DFT results

Task: estimate the DFT (PBEsol) result for La₂WN₄ (No. 70).
Answer: incompressibility 121 GPa

Task: estimate the HSE06 hybrid DFT result for Nb₆WZn (No. 139).
Answer: density of states N(E) averaged over approximately EF ± 0.2 eV 0.881 states/eV per atom

Q: What does PBEsol+DMFT give for LiZrRuSb (No. 216)?
A: The calculated bandgap energy is 1.26 eV.

Task: estimate the MACE-MPA-0 (machine-learned potential) result for IrNiSi (P42/mmc).
Answer: polycrystalline shear modulus in the Voigt-Reuss-Hill approximation 67.89 GPa, Young's modulus (Voigt–Reuss–Hill average) 182.2 GPa, single-crystal elastic constant C11 267.5 GPa, single-crystal elastic constant C12 159.6 GPa, single-crystal elastic constant C13 137.2 GPa and single-crystal elastic constant C33 326.9 GPa